Computed values

According to PBE+U, Mg3CrO4F (I4/mcm) has a ΔHf of -2.5 eV atom⁻¹.

According to PET-MAD-S 1.6 (machine-learned potential), GeSiO4 (P21) ((001) biaxial strain, ε = +3%) has a ΔE vs. the undeformed cell of 3.989 meV/atom and an average in-plane normal stress (+ tensile, − compressive) of 1.447 GPa.